We ran GFN1-xTB (tight binding) on TaRu8 (No. 139) (uniaxial strain ∥ [001]: -0.5%) and found that its energy relative to the unstrained cell is 0.154 meV/atom and its uniaxial stress, positive in tension is -1.408 GPa.
We ran DFT (r2SCAN) on SrHg2InBi (C2/m) (+1% biaxial strain in the (010) plane) and found that its energy relative to the unstrained cell is 0.922 meV/atom and its mean in-plane stress, positive in tension is 0.428 GPa.
We ran DFT (r2SCAN) on Sn2GeSeTe2 (No. 156) (-2% (0001) biaxial strain) and found that its energy relative to the unstrained cell is 5.598 meV/atom and its mean in-plane stress, positive in tension is -1.478 GPa.
When Mg2ZnSe2Te (I-4m2) (+1.12% shear strain between [100] and [001]) is calculated with PET-MAD-S 1.6 (machine-learned potential), the energy relative to the unstrained cell is 0.369 meV/atom and the shear stress is 0.341 GPa.
When TiPd3 (No. 59) (+1.5% (001) biaxial strain) is calculated with MACE-MPA-0 (machine-learned potential), the energy relative to the unstrained cell is 5.528 meV/atom and the mean in-plane stress, positive in tension is 3.760 GPa.
We ran PET-OMat-S (machine-learned potential) on NaBrF2 (R-3m) (-2.4% biaxial strain in the (0001) plane) and found that its energy relative to the unstrained cell is 2.868 meV/atom and its mean in-plane stress, positive in tension is -1.069 GPa.
When CdHg2S2Se (No. 160) (-0.75% (0001) biaxial strain) is calculated with DFT (r2SCAN), the energy relative to the unstrained cell is 0.933 meV/atom and the mean in-plane stress, positive in tension is -0.672 GPa.
We ran mBEEF on pyrite-type PbO2 (under biaxial strain of +1% in the (001) plane, other dimensions fixed) and found that its energy relative to the unstrained cell is 1.999 meV/atom and its mean in-plane stress, positive in tension is 2.985 GPa.